Simulation summary

DFT (PBE) run on CaHf₂MgP₄ in P4/mmm finished: elastic constant C33 = 237.6 GPa, elastic constant C44 = 47.50 GPa, Poisson's ratio (Hill average) = 0.244, longitudinal speed of sound in a polycrystal = 5.521 km/s, transverse speed of sound in a polycrystal = 3.211 km/s, elastic Debye temperature = 394.8 K
DFT (PBEsol) run on AlIn₂O₆Sc in R3 finished: elastic constant C33 = 255.9 GPa, elastic constant C44 = 75.08 GPa, Poisson's ratio (Hill average) = 0.310, longitudinal speed of sound in a polycrystal = 7.042 km/s, transverse speed of sound in a polycrystal = 3.691 km/s, elastic Debye temperature = 548.0 K
DFT (PBEsol) run on AgCdHg₂Y₄ in R3̄m finished: elastic constant C33 = 128.9 GPa, elastic constant C44 = 26.33 GPa, Poisson's ratio (Hill average) = 0.319, longitudinal speed of sound in a polycrystal = 3.660 km/s, transverse speed of sound in a polycrystal = 1.889 km/s, elastic Debye temperature = 217.4 K
DFT-LDA run on sodium antimonide (Na₃Sb) in P6₃/mmc, fixed Na₃As cell finished: elastic constant C33 = 88.25 GPa, elastic constant C44 = 11.93 GPa, Poisson's ratio (Hill average) = 0.296, longitudinal speed of sound in a polycrystal = 4.559 km/s, transverse speed of sound in a polycrystal = 2.456 km/s, elastic Debye temperature = 285.3 K
GFN1-xTB (tight binding) run on S₂Se₂TiW in P6̄m2 finished: elastic constant C33 = 95.84 GPa, elastic constant C44 = 2.67 GPa, Poisson's ratio (Hill average) = 0.340
r2SCAN meta-GGA run on low quartz (silicon dioxide) finished: elastic constant C33 = 106.5 GPa, elastic constant C44 = 58.85 GPa, Poisson's ratio (Hill average) = 0.084, longitudinal speed of sound in a polycrystal = 6.048 km/s, transverse speed of sound in a polycrystal = 4.076 km/s, elastic Debye temperature = 569.0 K; vs observed: C33 = 107.2 GPa (alpha quartz, single crystal), C44 = 58.2 GPa (quartz, trigonal, single crystal, 298 K), Poisson's ratio = 0.082 (trigonal, polycrystal, 293 K, isotropic average from single-crystal data), longitudinal speed of sound = 6000 m/s (quartz, average over directions), transverse speed of sound = 3.94 km/s (α-quartz), Debye temperature = 574 K (low quartz, from elastic constants, from averaged shear and compressional velocities)
DFT (PBEsol) run on AlGaIn₂S₆ in P6̄m2 finished: elastic constant C33 = 152.5 GPa, elastic constant C44 = 40.05 GPa, Poisson's ratio (Hill average) = 0.338, longitudinal speed of sound in a polycrystal = 5.428 km/s, transverse speed of sound in a polycrystal = 2.685 km/s, elastic Debye temperature = 327.1 K
PBE+D3(BJ) run on GeSSe in P3m1 finished: elastic constant C33 = 34.32 GPa, elastic constant C44 = 10.58 GPa, Poisson's ratio (Hill average) = 0.267
DFT (PBE) run on CdTe₂Zn in P4̄m2 finished: elastic constant C33 = 54.14 GPa, elastic constant C44 = 22.83 GPa, Poisson's ratio (Hill average) = 0.308, longitudinal speed of sound in a polycrystal = 3.354 km/s, transverse speed of sound in a polycrystal = 1.765 km/s, elastic Debye temperature = 183.6 K
PBE+D3(BJ) run on GaInSe₂ in P6̄m2 finished: elastic constant C33 = 35.92 GPa, elastic constant C44 = 9.08 GPa
DFT (PBE) run on sulphur (S) in P3₁21 finished: elastic constant C33 = 92.68 GPa, elastic constant C44 = 0.81 GPa, Poisson's ratio (Hill average) = 0.251; vs observed: S (amorphous, glassy): Poisson's ratio = 0.379 (273 K)
r2SCAN meta-GGA run on cubic zirconium mononitride finished: elastic constant C33 = 556.6 GPa, elastic constant C44 = 124.1 GPa, Poisson's ratio (Hill average) = 0.249, longitudinal speed of sound in a polycrystal = 8.094 km/s, transverse speed of sound in a polycrystal = 4.678 km/s, elastic Debye temperature = 674.2 K; vs observed: C44 = 138 GPa (rock salt), Poisson's ratio = 0.25, Debye temperature = 515 K (calorimetric)